r²SCAN run on amorphous indium gallium zinc oxide with an atomic ratio of In:Ga:Zn = 3:1:1, 42 In atoms, pristine structure from quench run 2 (remark: not checked against measurements; a learned potential made the glass) finished: standard deviation of the initial-state In 1s core-level shift across atoms = 0.28 eV, initial-state min(EB) − ⟨EB⟩ for In 1s = -0.73 eV, maximum initial-state In 1s binding-energy shift relative to the mean over these atoms = 0.79 eV